Computed values

crystal  space group  theory  result
Sr3CaAu2Zn6  Pm  PET-OMat-S (machine-learned potential)  VRH shear modulus G 16.25 GPa; Young's modulus (Voigt–Reuss–Hill average) 41.66 GPa; highest phonon frequency at q = 0 for the cell used in the calculation 169.8 cm^-1; ν (Hill average) 0.282; longitudinal sound velocity vl (polycrystalline) 2.961 km s⁻¹; transverse acoustic velocity vT in polycrystalline form 1.632 km s⁻¹
InAl3P2Sb2  P3m1  SevenNet-l3i5 (machine-learned potential)  VRH shear modulus G 26.39 GPa; Young's modulus (Voigt–Reuss–Hill average) 68.74 GPa; elastic stiffness coefficient c11 92.64 GPa; elastic stiffness coefficient c12 39.61 GPa; elastic stiffness coefficient c13 37.35 GPa; elastic stiffness coefficient c33 108.4 GPa
tetragonal SnNi2Pd  No. 123  PET-OMat-S (machine-learned potential)  VRH shear modulus G 63.31 GPa; Young's modulus (Voigt–Reuss–Hill average) 167.6 GPa; elastic stiffness coefficient c11 226.1 GPa; elastic stiffness coefficient c12 121.4 GPa; elastic stiffness coefficient c13 130.7 GPa; elastic stiffness coefficient c33 205.3 GPa
cubic Ga2Ni3MnV2  No. 224  SevenNet-0 (machine-learned potential)  VRH shear modulus G 8.40 GPa; Young's modulus (Voigt–Reuss–Hill average) 24.78 GPa; highest phonon frequency at q = 0 for the cell used in the calculation 222.9 cm^-1; alloy formation enthalpy from the Fm-3m parent compounds VMn2Ga and VNi2Ga -18.41 meV atom⁻¹; ν (Hill average) 0.475; longitudinal sound velocity vl (polycrystalline) 4.652 km s⁻¹